| compound | method | result |
|---|---|---|
| Mo-terminated MoC(0001)/Ag(111) interface | r²SCAN+rVV10 | work of interfacial separation per unit area 2.77 J m⁻²; work of adhesion (capped at twice the metal surface energy) 2.48 J m⁻²; contact angle 0 °; interfacial distance 2.51 angstrom |
| Pnma Sb2S3(100) on I4/mmm Sr2ZnN2(001) | r²SCAN+rVV10 | interface separation energy 0.537 J m⁻²; minimum interfacial distance 3.14 angstrom; interfacial dipole 2.32 eV |